DFT results

[transition-state theory on rev-vdW-DF2//r2SCAN+rVV10] amorphous SiO2 with 4.1 OH per nm², bis(cyclopentadienyl)ruthenium adsorbed on a full inhibitor layer of trimethoxy(propyl)silane (bound by Si(nPr)(OMe)3 + H* → SiC5H13O2* + CH4O; 2.8 per nm²), less one molecule per cell,, 1.45 nm² cell, gas at 10 Pa (remark: not checked against measurements; one patch of a glass that a learned potential made; the slab has a lower form; with estimated vibrations): log10 of the equilibrium site occupancy (fraction of sites) by the intact molecule at 250 °C, neglecting reactions = -6.8